First-principles data

| Formula | Symmetry | System | Functional | Remark | Result |
|---|---|---|---|---|---|
| MnC18N5H16O4 | P-1 | +4.5% uniaxial strain along [001], other dimensions held | LDA+U | doubtful | hole mass (harmonic mean over directions) 2.105 m_e |
| Mg3ZnPb2S4Se2 | P1 | -1.5% biaxial strain in the (001) plane | r2SCAN | - | hole mass (harmonic mean over directions) 1.326 m_e; energy relative to the unstrained cell 1.925 meV/atom; mean in-plane stress, positive in tension -0.731 GPa |